isolated slab with 6 metal-atom layers built from bulk P21/c Hf₀.₅Zr₀.₅O₂ in the (-111) orientation, Hf and Zr in alternate planes, with 2 H2O taken up on each face, doped with 1 Ti for Hf per 44 Å² cell, dopants in the outermost cation layer at the face with the higher vacuum level before doping by PBEsol on r2SCAN+rVV10 geometries (remark: the same calculation in r2SCAN+rVV10 missed its lab check) -> energy change on moving Ti from the slab centre to this site (negative if favourable) -0.155 eV per Ti